DFT results

monoclinic Sn$_3$Ge$_3$SeS$_2$Te$_3$ (space group Cm, no. 8); DFT (PBEsol); bulk elastic modulus 43 GPa
SrPd2As2 (space group I4/mmm), (100) surface, 6.5 Å film; r2SCAN meta-GGA; electronic DOS in a window of about ±0.2 eV centered on the Fermi energy 0.446 states/eV per atom
YTiGe (space group P4/nmm), neutral H interstitial, 24-atom cell; DFT (PBEsol); largest atomic shift in the host crystal 0.076 Å
WC-type chromium monocarbide, (11$\bar{2}$0) surface plane, 6.7 Å film; optB88-vdW (remark: doubtful: it includes the strain energy of another functional's geometry); surface energy 3.87 J/m^2
TlPF6 (space group R-3m), Cd substituting for Tl, under -1% of biaxial strain in the (0001) plane (on the ordered crystal's own axes), 1 in 4; DFT-LDA (remark: doubtful: it includes the strain energy of another functional's geometry); energy of substitution 2.26 eV
Ru2FeSi (space group Fm-3m); DFT (PBE); length of lattice vector a 5.904 Å
L12 TiPt3 (space group Pm-3m), (111) surface, 13.5 Å film; DFT (PBE); electronic DOS in a window of about ±0.2 eV centered on the Fermi energy 0.404 states/eV per atom
tetragonal NbSiAs (space group P4/nmm, no. 129), $\mathrm{V_{As}}$ (q = 0), 24-atom cell; DFT (PBEsol); electronic DOS in a window of about ±0.4 eV centered on the Fermi energy 0.325 states/eV per atom
tetragonal ordered Ge$_{0.5}$Si$_{0.5}$O$_2$ (space group I4$_1$md, no. 109), (110) surface plane, 4.3 Å film; DFT (PBE); computed E$_{gap}$ 3.19 eV
L11 PdPt; PET-OMat-S (machine-learned potential); atomic volume 15.4 Å³ per atom
24R-silicon carbide (space group R3m, no. 160); DFT (PBEsol); computed maximum gap around the Fermi energy 1.613 eV; computed gap between the highest occupied and lowest unoccupied levels 1.613 eV; vs measured: band gap 2.73 eV (24R, indirect, exciton energy gap, free-exciton binding energy not added, low temperature, optical absorption and luminescence)
C (carbon), $\mathrm{N_{C}}$ in a sheet, 1 in 32; DFT (PBEsol) (remark: doubtful: the moment doesn't fit the electron count, so bands are partly filled on this k-mesh); net spin magnetisation per cell 0.556 Bohr magnetons; largest on-site spin moment 0.061 Bohr magnetons
tetragonal Ni$_2$CeSiGe (space group I4mm, no. 107), (100) surface plane, 4.1 Å film; DFT (PBE); work function 3.89 eV
monoclinic ordered Ga$_{1.5}$Al$_{0.5}$O$_3$ (space group Cm, no. 8), $\mathrm{Pb_{Ga}}$ (site 2 of 3), 1 in 9; DFT (PBE); length of lattice vector a 12.40 Å; b lattice parameter 3.090 Å; unit cell dimension c 5.998 Å; average of the 4 shortest interatomic distances from the doping site 2.171 Å; relative change in volume per atom 5.089 %
VPtSi (space group F-43m); DFT (PBE); electronic DOS in a window of about ±0.4 eV centered on the Fermi energy 0.793 states/eV per atom; spin polarization near the Fermi level 85.29 %; largest on-site spin moment 0.960 Bohr magnetons
tetragonal TiHfPbSrO$_6$ (space group I$\bar{4}$, no. 82); r2SCAN meta-GGA (remark: doubtful: the cell and its end members may not have kept one structure); mixing energy relative to Sr$_2$HfTiO$_6$ and Pb$_2$HfTiO$_6$ in the I4/m structure -0.592 meV per atom
epsilon-InSe (space group P-6m2), sheet, 1 layer; PET-MAD-S 1.6+D3(BJ) (machine-learned potential); E$_{form}$ -0.61 eV per atom
ordered Hf$_{0.5}$Zr$_{0.5}$, (11$\bar{2}$0)-oriented slab, about 10 Å thick; DFT (PBEsol); work function 3.21 eV
Cd2SSe (space group P3m1), neutral Cd vacancy (next to 3 S and 1 Se), 32-atom cell, from the pure elements; DFT (PBEsol); formation energy 3.70 eV
monoclinic Ga$_3$In$_2$ScN$_6$ (space group Cm, no. 8); DFT (PBE); atomic volume 13.6 Å³ per atom
orthorhombic ordered Ga$_{0.5}$Al$_{0.5}$N (space group Pmn2$_1$, no. 31), (100) surface plane, 9.5 Å film; DFT (PBE); average nearest-neighbor distance 1.871 Å; film thickness (nucleus to nucleus) 8.039 Å; shortest interatomic distance d$_{min}$ 1.795 Å
CuPt-ordered Ga$_{0.5}$Al$_{0.5}$As, $\mathrm{V_{As}}$ (q = 0) (next to 1 Al and 3 Ga), 64-atom cell; r2SCAN meta-GGA (remark: doubtful); net spin magnetisation per cell 0.500 Bohr magnetons; largest on-site spin moment 0.037 Bohr magnetons
rhombohedral BiIn$_5$ (space group R$\bar{3}$m, no. 166), $\mathrm{In_{Bi}}$ (q = 0), 24-atom cell, Bi-rich; DFT (PBE); formation energy 0.05 eV
rhombohedral ordered Mg$_{0.5}$Zn$_{0.375}$Cd$_{0.125}$Te (space group R3m, no. 160); DFT (PBEsol); E$_{form}$ -0.59 eV per atom